{"formula": "gaseous SiHCl2Br", "case": "name: bromodichlorosilane", "xc": "ωB97X-D3(BJ)", "narrowest Cl–Si–H angle [°]": 109, "widest angle at silicon between Si–Cl and Si–H bonds [°]": 110}